Q: What does HSE06 give for ordered Mg0.125Zn0.875Se0.125Te0.875 in Pmm2?
A: The enthalpy of formation is -0.7 eV per atom.

Q: What does PET-MAD-S 1.6 (machine-learned potential) give for ordered Mg1.5Zn0.5AgF5 in Cm?
A: The enthalpy of formation is -2.9 eV per atom.